Simulation summary

Formula	Theory	Remark	Forward barrier E$_{a}$,fwd, referenced to the adsorbed reactant [eV]	Transition-state level on the energy profile, with the gas-phase reactant as zero [eV]
the reaction SiF2I2* → SiFI2* + F* on Si-terminated PtSi(011) (axes b < a < c)	r²SCAN+rVV10//rev-vdW-DF2	the same calculation in rev-vdW-DF2 missed its lab check; a lower path, on which other bonds change too, may exist; further bonds break past the saddle	0.76	0.21